First-principles data

Within GW (G0W0@HSE06), As2Ga4GeSe (I-42m) is found to have a theoretical smallest direct gap of 1.635 eV.
In3NaP2Se2 (P-4m2) was studied in r²SCAN+D3(BJ), where its theoretical smallest direct gap equals 1.232 eV.
Within r2SCAN, Hg2InKSe4 (I222) is found to have a theoretical smallest direct gap of 1.884 eV.
CdNaS2Tl (C2/m) was studied in BEEF-vdW, where its theoretical smallest direct gap equals 1.352 eV.
Within DD-r²SCANH, Ba2SiS4 (Ama2) is found to have a theoretical smallest direct gap of 5.122 eV.
Within M11-L, BeCdSe2 (Pmn21) is found to have a theoretical smallest direct gap of 2.291 eV.
Cu2InO4Sc (C2/m) (in the Cu2InAlO4 lattice) was studied in LC-ωPBE+SOC, where its theoretical smallest direct gap equals 8.596 eV.
Within HSE06+D3, FH (Cmc21) (P = 1 GPa) is found to have a theoretical smallest direct gap of 10.49 eV.